{"compound": "polar o-phase (Pca21) Hf₀.₅Zr₀.₅O₂ (101) film with 8 layers of metal ions and vacuum on both sides", "system": "polar axis c, Hf and Zr in alternate planes, with 3 HF taken up on each face per 37 Å² cell", "method": "r2SCAN+rVV10", "remark": "not checked against measurements; it may have no barrier to the lower form; only metastable", "(d_7,8 − d_bulk)/d_bulk for cation planes numbered from the +P face [%]": 0.9}